Simulation summary

Crystal, Case, Theory, Remark, ²H quadrupolar coupling constant (C_Q) [MHz], EFG asymmetry parameter η
InGaZnO₄ in a low-density amorphous state at 5.53 g/cm³, "H atom (neighbours Ga at 1.69 Å (which has 3 O), In at 1.92 Å (4 O); nearest O at 2.68 and 2.74 Å) at an O vacancy holding one H (charge -1; as H on metal; the missing O was bonded to 3 In and 1 Ga; nearest metals Zn at 1.4 Å, In at 1.8 Å, In at 2.3 Å, Ga at 3.0 Å and Ga at 3.5 Å)", DFT (r2SCAN), "such values missed their lab check, which had only other elements; a learned potential made the glass; metals trap two of the electrons, and in HSE06 such forms are almost never as stable as charge +1; includes a lasting rearrangement of the glass", 0.062, 0.35